r²SCAN predicts that Ti3Fe4In in P4/mmm has a density of 7.572 g/cm^3, a mean nearest-neighbour distance of 2.535 Å, a lattice constant a of 2.966 Å, a unit-cell edge length c of 12.01 Å and an average In-site bond length (14 nearest neighbors) of 2.834 Å. rev-vdW-DF2 gives GeOTe in P21/m, monoclinic a density of 5.453 g/cm^3, a mean nearest-neighbour distance of 2.241 Å, a lattice constant a of 5.982 Å, a lattice parameter b of 3.516 Å, a unit-cell edge length c of 6.622 Å and an interaxial angle β in the conventional cell of 109.0 deg.